[r2SCAN+D3(BJ)] SnZrS₂Se₂ (space group P3̄m1, No. 164), aluminum dopant on a tin site, 1 in 4: cell length a = 3.698 angstrom, cell length c = 11.73 angstrom, ⟨d_NN⟩ (dopant site, 6-fold coordination) = 2.475 angstrom, lattice volume change on a per-atom basis = -4.137 %